First-principles data

Crystal; Space group; Method; Theoretical VBM–CBM gap [eV]
TiRuP4; P2/m; hybrid DFT (HSE06); 0.00